Computed values

Within rev-vdW-DF2, Ta2VS6 in P-31m is found to have a mean atomic volume of 18.7 Å³/atom.
Within PBEsol, Ru2AgNiAl4 in P4mm is found to have a mean atomic volume of 13.5 Å³/atom.
Within HSE06, V2CrFe in Fm-3m is found to have a mean atomic volume of 11.6 Å³/atom.
Within optB88-vdW, Pb2SnSiSb4 in I-4 (under an applied pressure of 3 GPa) is found to have a mean atomic volume of 28.3 Å³/atom.